Simulation summary

formula; symmetry; method; volume [Å³/atom]
BTeZr2; R-3m, no. 166; WC; 19.2